Q: What does r2SCAN meta-GGA give for nickel impurity atoms dissolved in WC [#187] (chemical-potential range limited by precipitation of the pure elements or by vacancies forming spontaneously, without other compounds as competing phases) (remark: this method missed its lab check)?
A: The equilibrium activation energy of diffusion by W vacancies, from its most stable site (W-rich) is 9.33 eV, the equilibrium activation energy of diffusion by C vacancies, from its most stable site (W-rich) is 6.31 eV, the equilibrium activation energy of diffusion by W vacancies, from its most stable site (C-rich) is 8.87 eV and the equilibrium activation energy of diffusion by C vacancies, from its most stable site (C-rich) is 7.69 eV.

Q: What does optB86b-vdW on r2SCAN geometries give for platinum impurity atoms dissolved in WSi2 [#139] (chemical-potential range limited by precipitation of the pure elements or by vacancies forming spontaneously, without other compounds as competing phases) (remark: the same calculation in r2SCAN missed its lab check; may not be converged with the cell's size; this route is in doubt)?
A: The equilibrium activation energy of diffusion by W vacancies, from its most stable site (W-rich) is 9.36 eV, the equilibrium activation energy of diffusion by Si vacancies, from its most stable site (W-rich) is 2.08 eV, the equilibrium activation energy of diffusion by W vacancies, from its most stable site (Si-rich) is 7.89 eV and the equilibrium activation energy of diffusion by Si vacancies, from its most stable site (Si-rich) is 3.37 eV.